{"formula": "KTlSc4Te8", "sg": "C2/m", "case": "(001) surface", "xc": "PBEsol", "work function φ [eV]": 3.6}
{"formula": "cubic LiAuAl2", "sg": "Fm-3m, #225", "case": "(110) slab", "xc": "r2SCAN", "work function φ [eV]": 3.4}
{"formula": "cubic CaFeH3", "sg": "Pm-3m, #221", "case": "(111) slab", "xc": "r2SCAN", "work function φ [eV]": 3.1}
{"formula": "MgCu5Cd4", "sg": "P4/m", "case": "(121) surface", "xc": "r2SCAN", "work function φ [eV]": 4.4}
{"formula": "tetragonal Cs4BaP", "sg": "P4/nmm, #129", "case": "(102) slab", "xc": "r2SCAN", "work function φ [eV]": 1.9}
{"formula": "orthorhombic NbRhGe", "sg": "Pnma, #62", "case": "(112) slab", "xc": "r2SCAN+rVV10", "work function φ [eV]": 4.7}
{"formula": "rhombohedral K2Mg2Zn15", "sg": "R-3m, #166", "case": "(10-11) slab", "xc": "r2SCAN", "work function φ [eV]": 3.0}
{"formula": "Zn10PbSn", "sg": "I41/amd", "case": "(100) surface", "xc": "r2SCAN", "work function φ [eV]": 4.0}
{"formula": "orthorhombic YTcRu", "sg": "Imma, #74", "case": "(011) slab", "xc": "r2SCAN", "work function φ [eV]": 2.6}
{"formula": "tetragonal YTh2Sn2S3", "sg": "I4/mmm, #139", "case": "(103) slab", "xc": "r2SCAN+rVV10", "work function φ [eV]": 4.3}
{"formula": "TaRu3C", "sg": "Pm-3m", "case": "(110) surface", "xc": "r2SCAN", "work function φ [eV]": 4.3}
{"formula": "rhombohedral La2Al3Th2Si3O5", "sg": "R-3m, #166", "case": "(01-18) slab", "xc": "r2SCAN", "work function φ [eV]": 3.5}
{"formula": "O3-NaTiO2", "case": "(10-14) slab", "xc": "r2SCAN", "work function φ [eV]": 1.6}
{"formula": "orthorhombic Hf2ZrN", "sg": "Cmmm, #65", "case": "(100) slab", "xc": "r2SCAN", "work function φ [eV]": 4.1}
{"formula": "monoclinic MoO2", "sg": "P21/c", "case": "(011) surface", "xc": "r2SCAN", "work function φ [eV]": 5.3, "measured": "MoO2 (P21/c): work function 5.9 eV (photoemission spectroscopy)"}
{"formula": "trigonal Ni2Al5Te2", "sg": "P-3m1, #164", "case": "(0001) slab, spin-restricted", "xc": "r2SCAN+rVV10", "work function φ [eV]": 3.6}
{"formula": "tetragonal MoTc2Si", "sg": "P4/mmm, #123", "case": "(102) slab", "xc": "PBEsol", "work function φ [eV]": 4.8}
{"formula": "Sc7Ti4N12", "sg": "P-1", "case": "(013) surface", "xc": "r2SCAN", "work function φ [eV]": 3.0}
{"formula": "tetragonal LaSnS", "sg": "P4/nmm, #129", "case": "(110) slab", "xc": "r2SCAN+rVV10", "work function φ [eV]": 3.2}
{"formula": "tetragonal CaIn4Pb4", "sg": "I4/mmm, #139", "case": "(301) slab", "xc": "r2SCAN", "work function φ [eV]": 3.8}
{"formula": "cubic RhPdP", "sg": "F-43m, #216", "case": "(100) slab", "xc": "PBEsol", "work function φ [eV]": 5.1}
{"formula": "orthorhombic Nb3CuB3", "sg": "Cmcm, #63", "case": "(130) slab", "xc": "r2SCAN", "work function φ [eV]": 4.4}
{"formula": "NiPtS2", "sg": "P42/m", "case": "(111) surface, no spin", "xc": "r2SCAN", "work function φ [eV]": 5.1}
{"formula": "hexagonal YRu3B2", "sg": "P6/mmm, #191", "case": "(11-20) slab", "xc": "r2SCAN+rVV10", "work function φ [eV]": 4.0}
{"formula": "trigonal Ga3B19N16", "sg": "P-3m1, #164", "case": "(0001) slab", "xc": "r2SCAN", "work function φ [eV]": 4.2}
{"formula": "IrAlSi6", "sg": "R-3m", "case": "(0001) surface", "xc": "r2SCAN", "work function φ [eV]": 4.8}
{"formula": "monoclinic Rb3Ag", "sg": "P2_1/m, #11", "case": "(101) slab", "xc": "r2SCAN", "work function φ [eV]": 1.9}
{"formula": "SmReCo", "sg": "Imma", "case": "(301) surface", "xc": "r2SCAN", "work function φ [eV]": 3.3}
{"formula": "TiWC2", "sg": "R-3m", "case": "(10-17) surface", "xc": "r2SCAN", "work function φ [eV]": 4.4}
{"formula": "tetragonal Nb6Mo3PtIn2", "sg": "P4_2/mmc, #131", "case": "(101) slab", "xc": "r2SCAN", "work function φ [eV]": 4.0}
{"formula": "tetragonal Mg2Pd2GeTe", "sg": "P-4m2, #115", "case": "(100) slab", "xc": "r2SCAN+rVV10", "work function φ [eV]": 4.9}
{"formula": "cubic LiZrSe2", "sg": "Fd-3m, #227", "case": "(100) slab", "xc": "r2SCAN", "work function φ [eV]": 3.5}